With SevenNet-l3i5 (machine-learned potential), we obtain for Ba2LuO3F (No. 129) a ΔH_f of -3.26 eV atom⁻¹. With rVV10, we obtain for hafnium pentatelluride (No. 63) a VRH shear modulus G of 8.93 GPa, a Hill-averaged Young's modulus of 23.96 GPa and a ν_H of 0.341. Calculations on AuAlS2 (R3m) with LDA (remark: without LO-TO splitting) yield a highest optical phonon frequency at Γ of 467 cm-1. With HSEsol, we obtain for ordered Mo0.5W0.5C (No. 187) (cell parameters taken from NbMoC2) a density of states within about 0.2 eV of the Fermi energy of 0.141 states/eV per atom, a VRH shear modulus G of 264.8 GPa, a Hill-averaged Young's modulus of 632.5 GPa, a second-order elastic constant C11 of 625.1 GPa, a second-order elastic constant C12 of 196.4 GPa and a second-order elastic constant C13 of 142.2 GPa.